DFT results

Calculations on interstitial nitrogen at the coincidence boundary between RuAl(110) and the Si-terminated (111) surface of 3C-SiC (one solute atom per 1.64 nm², matched at 13:20 surface cells, rotated by 16.1°, SiC strained by 0.8% and -1.3%) with r2SCAN (remark: not checked against measurements; an idealized interface, with no sites tried inside the SiC) yield a ground-state-site segregation energy from an interstitial site in bulk RuAl (negative if energetically favourable) of -1.43 eV.

Calculations on RuAl(110) / TiN(111) (N-terminated) coincidence interface containing interstitial H (most stable interstitial site, one solute atom per 1.64 nm², matched at 13:21 surface cells, rotated by 11.3°, TiN strained by 1.7% and -1.2%) with r2SCAN (remark: not checked against measurements; an idealized interface, with no sites tried inside the TiN) yield an interstitial segregation energy with respect to bulk RuAl (negative if segregation is exothermic) of -0.26 eV.

Calculations on an interstitial C atom at the Σ9 (221)[1-10] symmetric tilt boundary of CsCl-structured RuAl (one solute atom per 0.80 nm²) with PBEsol (remark: not checked against measurements) yield a ground-state-site segregation energy from an interstitial site in bulk RuAl (negative if energetically favourable) of -0.97 eV.